LDA predicts that interstitial Be in Ni3B (space group Pnma) (remark: with one B atom pushed out of its site) has a binding energy E_b of one inserted Be atom of -0.64 eV and a ΔV_rel(Be_i) of 8.3 Å³.
r²SCAN predicts that interstitial beryllium in zirconium nitride Zr15N16 (space group P-1) has a binding energy E_b of one inserted Be atom of -0.06 eV, a ΔV_rel(Be_i) of -1.1 Å³ and a ΔM_tot of the cell on adding one Be atom of 0.00 Bohr magnetons.
r²SCAN predicts that interstitial beryllium in CrB-type yttrium monosilicide (space group Cmcm) has a binding energy E_b of one inserted Be atom of -2.40 eV, a ΔV_rel(Be_i) of 10.3 Å³ and a ΔM_tot of the cell on adding one Be atom of 0.73 Bohr magnetons.
r²SCAN gives interstitial beryllium in cubic O3SrTa a binding energy E_b of one inserted Be atom of -3.27 eV, a ΔV_rel(Be_i) of -3.5 Å³ and a ΔM_tot of the cell on adding one Be atom of 0.00 Bohr magnetons.
r²SCAN predicts that interstitial beryllium in La-Ni-Zn-Al compound LaNi2ZnAl4 (space group Immm) has a binding energy E_b of one inserted Be atom of -0.82 eV, a ΔV_rel(Be_i) of 16.7 Å³ and a ΔM_tot of the cell on adding one Be atom of 0.00 Bohr magnetons.
r²SCAN predicts that interstitial beryllium in beta-NaFeO2-type magnesium silicon nitride has a binding energy E_b of one inserted Be atom of -5.23 eV, a ΔV_rel(Be_i) of 8.3 Å³ and a ΔM_tot of the cell on adding one Be atom of 0.00 Bohr magnetons.
r²SCAN gives interstitial beryllium in strontium magnesium silicide Sr3Mg4Si4 (space group Immm) (remark: with the framework broken) a binding energy E_b of one inserted Be atom of -1.53 eV.
r²SCAN gives interstitial beryllium in calcium platinum germanide Ca2Pt6Ge (space group C2/m) a binding energy E_b of one inserted Be atom of -0.27 eV, a ΔV_rel(Be_i) of 6.2 Å³ and a ΔM_tot of the cell on adding one Be atom of 0.00 Bohr magnetons.
r²SCAN predicts that interstitial Be in NbNi9Sn2 (space group P4/mmm) has a binding energy E_b of one inserted Be atom of -0.54 eV, a ΔV_rel(Be_i) of 8.9 Å³ and a ΔM_tot of the cell on adding one Be atom of 0.00 Bohr magnetons.
r²SCAN predicts that interstitial beryllium in zirconium carbide Zr3C2 (space group R-3m) has a binding energy E_b of one inserted Be atom of -0.42 eV, a ΔV_rel(Be_i) of 7.6 Å³ and a ΔM_tot of the cell on adding one Be atom of 0.00 Bohr magnetons.
r²SCAN predicts that interstitial beryllium in zinc titanium nitride ZnTi6N4 (space group Cmcm) has a binding energy E_b of one inserted Be atom of -3.02 eV, a ΔV_rel(Be_i) of 8.6 Å³ and a ΔM_tot of the cell on adding one Be atom of 0.00 Bohr magnetons.
r²SCAN gives interstitial beryllium in hafnium zirconium nitride Hf12ZrN7 (space group R-3) a binding energy E_b of one inserted Be atom of -0.60 eV, a ΔV_rel(Be_i) of 9.3 Å³ and a ΔM_tot of the cell on adding one Be atom of 0.00 Bohr magnetons.
r²SCAN predicts that interstitial Be in MnP-type NiSi (space group Pnma) has a binding energy E_b of one inserted Be atom of -0.98 eV, a ΔV_rel(Be_i) of 8.2 Å³ and a ΔM_tot of the cell on adding one Be atom of 0.00 Bohr magnetons.
r²SCAN predicts that interstitial beryllium in strontium bismuth oxide Sr4Bi6O19 (space group I23) (remark: may include the filling of a band, with the framework broken) has a binding energy E_b of one inserted Be atom of 3.73 eV.
r²SCAN predicts that interstitial Be in Ta3AlC (space group Cmcm) has a binding energy E_b of one inserted Be atom of -2.66 eV, a ΔV_rel(Be_i) of 11.0 Å³ and a ΔM_tot of the cell on adding one Be atom of 0.00 Bohr magnetons.